Simulation summary

A defect pair of a Ti-on-Al substitution and a Ca-on-Al substitution (TiAl–CaAl) in wurtzite aluminum nitride (P63mc) (charge -1, spin 1/2, about Cs symmetry, nucleus: Al with 4 N at 1.86 to 1.90 Å, 3.15 Å from the atom with the most spin, mean of 2 alike) was studied in HSE06 (remark: the isotropic part lacks core polarization), where its principal ²⁷Al hyperfine coupling of smallest magnitude equals 12.2 MHz, its intermediate-magnitude principal component of A(²⁷Al) equals 13.0 MHz and its largest-magnitude principal value of the ²⁷Al hyperfine tensor equals 15.7 MHz.